formula; space group; theory; result
CoFeGa4Sc2; Pm, no. 6; r2SCAN; "average QTAIM atomic volume of Sc 11.4 Å3; average QTAIM atomic volume of Fe 15.7 Å3; average QTAIM atomic volume of Co 15.8 Å3; average QTAIM atomic volume of Ga 17.9 Å3"
Ru2Sb2Sr; I4/mmm, no. 139; r2SCAN; "λ_dip (reflectance) 440 nm; reflectivity at the dip 34 %"
ordered AgTe0.5S1.5; C2/c, no. 15; r2SCAN; "⟨q_Bader⟩(Ag) 0.51 e; ⟨q_Bader⟩(Te) 1.13 e; ⟨q_Bader⟩(S) -0.71 e"
Ce5O13Y2; R3m, no. 160; r2SCAN; "dNN(Y–O) 2.11 Å; dNN(Ce–O) 2.30 Å"